When NiCuIn4 (P4/mmm) is calculated with TM, the volume per atom is 20 Å3/atom. When Na2ZnSnS4 (I-42m) is calculated with r²SCAN, the volume per atom is 25 Å3/atom.